Calculated properties

compound, system, theory, remark, result
"AlN(10-10), with one OH on each top Al and one H on each top N, after adsorbing 6.5 HF per nm²", "removal of one surface atom as AlF3(g), 0.93 nm² cell", RPBE//r²SCAN+rVV10, "not checked against measurements; a rebuilt layer, which a real surface needn't reach; an upper bound; the starting surface has a lower form", "lowest-energy removal cost among the sites examined, any ligands taken off the surface 2.38 eV"
the reaction SiF2I2* → SiFI2* + F* on Si-terminated PtSi(011) (axes b < a < c), -, harmonic transition-state theory on r²SCAN+rVV10//rev-vdW-DF2, "the same calculation in rev-vdW-DF2 missed its lab check on barriers; a lower path, on which other bonds change too, may exist; further bonds break past the saddle", "log10 of the forward rate coefficient in s⁻¹ at 200 °C 5.1; log10 of the forward rate coefficient in s⁻¹ at 300 °C 6.4; log10 of the forward rate coefficient in s⁻¹ at 400 °C 7.4; log10 of the site-normalized backward rate constant in s⁻¹ at unit coverages, 300 °C -7.1; reactive sticking coefficient at 300 °C (log10) -6.2"
a shorted capacitor of wurtzite AlN (0001) between Hf(0001) electrodes, "8 cation planes thick, hcp Hf strained to fit the film, single domain", RPBE on r²SCAN+rVV10 geometries, the same calculation in r2SCAN+rVV10 missed its lab check; an interface reacted; includes any change in the interface's bonding, ΔΦB for electrons (P away from electrode − P toward electrode) -0.39 eV
OH⁻-induced Si–Si cleavage of SiH(SiH3)2-SiH3 in water (cluster model for Si), "3 additional explicit water molecules, 1 M etchant, associative mechanism", ωB97M-V/C-PCM//B3LYP-D4, this method missed its lab check, "free energy of the pre-reaction complex with respect to the isolated reactants at 25 °C 40.8 kJ mol⁻¹; ΔG_TS1 relative to the sum of the isolated reactants (Si–O bond making, T = 25 °C) 44.7 kJ mol⁻¹; free-energy difference at 25 °C (first intermediate, an adduct, minus separated reactants) 27.3 kJ mol⁻¹; relative Gibbs energy of TS2 (Si-Si cleavage, 25 °C, separated reactants = 0) 57.4 kJ mol⁻¹; ΔG of the second intermediate vs. separated reactants (bond broken, new group bound to the center, 25 °C) 39.2 kJ mol⁻¹; relative Gibbs energy of the third transition state (hydrogen transfer, 25 °C, separated reactants = 0) 42.4 kJ mol⁻¹"
gas-phase dissociation GaH(OiPr)⁺ → GaH⁺ + OiPr, -, ωB97M-V//ωB97X-D3(BJ), not checked against measurements, reaction energy for dissociation at 0 K 3.97 eV
Y-doped rutile TiO2 with 2 Y replacing Ti and 1 O vacancy per 8 formula units, "most stable configuration found, (101)-oriented film pseudomorphic on SnO2, P1 symmetry", r²SCAN+rVV10, not checked against measurements, average Ti bond length 1.907 Å; shortest Ti bond length 1.760 Å; effective CN of Ti atoms 4.9; maximum displacement of titanium atoms from their ideal sites 0.46 Å; average Y bond length 2.242 Å; shortest Y bond length 2.202 Å
Mo/N-terminated β-Mo2N(001) with adsorbed Mo(NH2)(HI)I3, -, r²SCAN+rVV10//rev-vdW-DF2, "the same calculation in rev-vdW-DF2 missed its lab check; the program warned about an electronic state; some starts fell apart, so it may be short-lived", "ΔE_form (ref. Mo(s), HI(g), NH3(g), H2(g)) -7.72 eV"
the gas-phase dissociative electron attachment e⁻ + GeF4 → GeF3⁻ + F, -, CCSD(T)//ωB97X-D3(BJ), not checked against measurements, thermodynamic energy threshold E_thr at 0 K 1.66 eV